Simulation summary

rSCAN run on HfTiSi2O8 (I-4m2) finished: computed band gap = 2.84 eV
PBE run on TaNbVN3 (Pm), ε_biax = -2.4% in the (100) plane finished: density of states within about 0.4 eV of the Fermi energy = 0.152 states/eV per atom, ΔE vs. the undeformed cell = 28.39 meV atom⁻¹, mean in-plane normal stress in the tension-positive convention = -19.09 GPa
EAM (force field) run on FeCo2 (P-3m1) finished: volume per atom = 11.2 A^3/atom
PET-OMAD-S (machine-learned potential) run on CdZnO2 (P3m1), ε_biax = -2.25% in the (0001) plane finished: ΔE vs. the undeformed cell = 6.266 meV atom⁻¹, mean in-plane normal stress in the tension-positive convention = -3.166 GPa
PET-OMat-S (machine-learned potential) run on SrCaCu2Sb2 (P-3m1) (remark: without LO-TO splitting) finished: ω_max(Γ) = 185 cm⁻¹
PW91 run on Ge3Sn (P3m1) finished: volume per atom = 26.8 A^3/atom
PBE run on CsMgI3 (P63/mmc) finished: ρ_calc = 4.088 g/cm³, mean nearest-neighbor separation = 3.196 angstrom, lattice parameter a = 8.413 angstrom, unit-cell edge length c = 7.130 angstrom, average distance from the Mg site to its 6 nearest neighbors = 2.943 angstrom
PBE run on SnGeSi10 (Cm) (remark: doubtful) finished: effective mass of electrons = 0.31 m_e
HSE06 run on ScAlN2 (P3m1), ε_biax = +1.5% in the (0001) plane finished: computed minimum direct energy gap = 4.301 eV
optB88-vdW run on Pb2ZrTiS6 (Amm2) finished: volume per atom = 24.8 A^3/atom
LDA run on SiO2 (I41/amd) finished: computed band gap = 6.04 eV [measured: SiO2 (quartz, P3121): band gap = 9.0 eV (approximate)]
EAM (force field) run on TiFe5Co6 (P2/m), strained +2.25% in shear between [001] and [010] finished: ΔE vs. the undeformed cell = 2.247 meV atom⁻¹, shear stress = 2.729 GPa
PBE run on FeBiSbTe4, sheet finished: lattice parameter a = 4.245 angstrom, mean nearest-neighbor separation = 2.938 angstrom, out-of-plane distance between the outermost atoms = 10.68 angstrom
PET-OMat-S+D3(BJ) (machine-learned potential) run on In2TeSe (R3m) finished: G_VRH = 14.12 GPa, Young's modulus (Voigt–Reuss–Hill average) = 35.62 GPa, elastic stiffness coefficient c11 = 55.54 GPa, elastic stiffness coefficient c12 = 19.86 GPa, elastic stiffness coefficient c13 = 11.42 GPa, elastic stiffness coefficient c33 = 35.38 GPa
HSE06@PBE run on BaPbZr2O6 (Pmm2) finished: computed band gap = 4.88 eV
LDA run on InSb3SeTe5 (Cm) finished: volume per atom = 30.1 A^3/atom